Calculated properties

Within r2SCAN, monoclinic Li3Mo15Se19 (P2_1/m) is found to have a volume of 22 Å^3/atom.
orthorhombic Na6HgBi5 (Cmmm) was studied in r2SCAN+rVV10, where its volume equals 27 Å^3/atom.
cubic Ca3Co2Ge3O12 (Ia-3d) was studied in r2SCAN+U, where its volume equals 12 Å^3/atom.
chalcopyrite MgSnAs2 (I-42d) was studied in HSE06, where its volume equals 28 Å^3/atom.